Calculated properties

## nickeline (NiAs) [P63/mmc], (11-20) surface, 5.4 Å film
r²SCAN results
DOS within ~0.4 eV of E_F: 0.584 states/eV per atom

## Cs2AgGaCl6 [P-3m1, no. 164]
GGA-PBE results
E_f: -1.41 eV/atom

## Bi2Se3 [Pnma, no. 62], neutral missing Se atom (site 2 of 3), 40-atom cell, Bi-rich
PET-MAD-S 1.6+D3(BJ) (machine-learned potential) results
energy of formation: 1.02 eV

## Al4PAsSb2 [R3m, no. 160], neutral missing As atom, 32-atom cell, from the pure elements
GGA-PBE results
energy of formation: 3.57 eV

## GaAs
GGA-PBE results
highest Gamma-point phonon wavenumber of the calculated cell: 250.7 cm-1

## CdP2SnS6 [R-3], sheet, 2 layers
rev-vdW-DF2 results
valence band maximum below the vacuum level: 5.81 eV

## ScS [R-3m, no. 166], Ti replacing Sc, under +3% of biaxial strain in the (111) plane, 12.5% Ti
GGA-PBE results
a: 3.803 angstrom
cell length c: 8.687 angstrom
average bond length at the dopant site (6 nearest neighbors): 2.619 angstrom
relative variation of the volume per atom: -0.738 %

## YAl3N4 [P3m1], (11-20) surface, 4.9 Å film
MACE-MPA-0 (machine-learned potential) results
γ_surf: 1.31 J/m²

## Bi2O2Se(100) surface [I4/mmm, no. 139], 7.9 Å film
HSE results
calculated lowest direct bandgap: 2.275 eV

## ZrTiSn2S8, isolated sheet
LAK results
remark: doubtful: it includes the strain energy of another functional's geometry
mixing energy relative to isostructural TiSnS4 and ZrSnS4 sheets: 4.216 meV/atom

## MgMnS2 [Cm]
HSE results
remark: not the ground state
maximum site-projected spin moment: 4.485 μ_B

## RuCoAl2 [R-3m]
GGA-PBEsol results
DOS within ~0.4 eV of E_F: 0.682 states/eV per atom